- monoclinic Li2GeI4 (space group C2/m): DFT-PBEsol elastic Debye temperature θD 145.2 K
- tetragonal AgNi2W (space group P4/mmm): DFT-PBEsol elastic Debye temperature θD 350.5 K
- BaBeSi (space group Pnma): DFT (LDA) elastic Debye temperature θD 252.8 K
- BaCaPdCd (space group R3m): DFT-PBEsol elastic Debye temperature θD 112.9 K
- orthorhombic AlZn2Ni3 (space group Cmmm): DFT-PBEsol elastic Debye temperature θD 437.8 K
- tetragonal Sn2CdCaP4 (space group I-4): DFT-PBEsol elastic Debye temperature θD 221.4 K
- rhombohedral Mg4CdS2Se3 (space group R3m): DFT-PBEsol elastic Debye temperature θD 249.6 K
- LaTeF (space group P-6m2): DFT-r2SCAN elastic Debye temperature θD 280.7 K
- Sn2CGe (space group P63mc): DFT-PBEsol elastic Debye temperature θD 275.2 K
- orthorhombic VTaC2 (space group Pmmn): DFT-r2SCAN elastic Debye temperature θD 695.1 K
- monoclinic AlCdAgS3 (space group Cm): DFT-PBEsol elastic Debye temperature θD 251.4 K
- monoclinic Au2P2Se3O (space group Cm): rVV10 elastic Debye temperature θD 162.6 K
- rhombohedral SnPt2Ti2Si (space group R3m): DFT-PBEsol elastic Debye temperature θD 332.7 K
- HfTi2IrAu2Al3 (space group Amm2): DFT-PBEsol elastic Debye temperature θD 322.3 K
- orthorhombic Ge8SiC (space group Imm2): PET-OMAD-S (machine-learned potential) elastic Debye temperature θD 363.3 K
- orthorhombic InAuNiPd (space group Pmmm): HSE03 elastic Debye temperature θD 289.4 K